Simulation summary

In2Se (C2/m), -2.4% biaxial strain in the (100) plane; r²SCAN; density of states N(E) averaged over approximately E_F ± 0.2 eV 0.205 states/eV per atom
Ni3In (Pm-3m), +3.6% shear strain between [110] and [001]; WC; density of states N(E) averaged over approximately E_F ± 0.2 eV 1.183 states/eV per atom; mean carrier speed at the Fermi energy 2.141 10⁵ m/s; spin polarisation of the electronic states near the Fermi level -29.81 %; largest single-site spin moment (m_max) 0.178 μ_B
tetragonal Nb3Mo3Ni2 (P4mm); MS0; density of states N(E) averaged over approximately E_F ± 0.2 eV 0.906 states/eV per atom
orthorhombic GaAlNBi (Pmn2_1), +3.6% equibiaxial strain in (010), other strain components zero; r²SCAN+D3(BJ); density of states N(E) averaged over approximately E_F ± 0.2 eV 0.297 states/eV per atom; energy difference ΔE with respect to the unstrained lattice 25.85 meV/atom; mean in-plane normal stress in the tension-positive convention 5.478 GPa
monoclinic TaNbCo2 (P2_1/m); r²SCAN; density of states N(E) averaged over approximately E_F ± 0.2 eV 0.505 states/eV per atom
tetragonal RuPt6Ni (P4/mmm); HSE06; density of states N(E) averaged over approximately E_F ± 0.2 eV 0.480 states/eV per atom; spin polarisation of the electronic states near the Fermi level -12.64 %; largest single-site spin moment (m_max) 2.505 μ_B
hexagonal Ti2Te (P6_3/mmc); HSE06; density of states N(E) averaged over approximately E_F ± 0.2 eV 0.483 states/eV per atom; isotropic shear modulus μ (Hill approximation) 61.16 GPa; VRH Young's modulus 154.4 GPa; C11 155.1 GPa; C12 66.78 GPa; C13 78.51 GPa
Cu3Al2Sn (Amm2); BEEF-vdW; density of states N(E) averaged over approximately E_F ± 0.2 eV 0.353 states/eV per atom